crystal, symmetry, case, theory, remark, ³¹P A-tensor principal component of least magnitude [MHz], middle principal phosphorus-31 HFC value by magnitude [MHz], ³¹P HFC Azz (principal value of largest magnitude) [MHz]
zinc-blende gallium monophosphide, "F-43m, #216", "vacancy–silicon complex (V_Ga–Si_Ga), charge +1, spin 3/2, about Cs symmetry, nucleus: P with 1 Si at 2.26 Å and 2 Ga at 2.40 Å, 3.87 Å from the atom with the most spin", DFT-HSE06, the ground state is unsure; the isotropic part lacks core polarization, 149, 151, 233